the reaction Cu(CH3NC(CH3)NCH2)* → Cu* + CH3NC(CH3)NCH2* on Cu(111) by optB88-vdW//rev-vdW-DF2 (remark: the same calculation in rev-vdW-DF2 missed its lab check) => barrier height from the adsorbed reactant to the transition state 0.26 eV
the reaction CH3CH2I* → CH3CHI* + H* on Ni(111) by optB88-vdW//rev-vdW-DF2 (remark: the same calculation in rev-vdW-DF2 missed its lab check; the path may rise further; only an estimate, as no saddle converged; a reactant or product has no intact minimum; further bonds break past the saddle) => barrier height from the adsorbed reactant to the transition state 0.33 eV, E<sub>TS</sub> relative to the gas-phase reactant -0.78 eV
reaction Ta((CH3)3CN)(HN(CH3)2)(NH2)* → Ta((CH3)3CN)(NH2)* + HN(CH3)2* on N-terminated ε-TaN(10-11) by r2SCAN+rVV10//rev-vdW-DF2 (remark: the same calculation in rev-vdW-DF2 missed its lab check; the saddle is mainly another motion than the bond's breaking) => barrier height from the adsorbed reactant to the transition state 1.48 eV
the reaction Mo(N(CH3)2)4(NH3)* → Mo(N(CH3)2)4(NH2)* + H* on Mo/N-terminated β-Mo2N(001) by rev-vdW-DF2 (remark: this method missed its lab check; the barrier may be far too high, as the path may not begin at the reactant's lowest pose; only an estimate, as no saddle converged) => barrier height from the adsorbed reactant to the transition state 0.40 eV